First-principles data

r2SCAN run on YCuOSe(101) surface (P4/nmm, No. 129), Se termination above CuO finished: Se surface-atom displacement along the outward normal, referenced to the slab center = 0.03 Å
r²SCAN+rVV10 run on TlNbOI4 (C2) finished: energy above the convex hull = 0.0 meV/atom, atomization energy per atom = 3.62 eV atom⁻¹, D_calc = 6.03 g/cm³, formation energy per atom including spin-orbit coupling = -1.048 eV atom⁻¹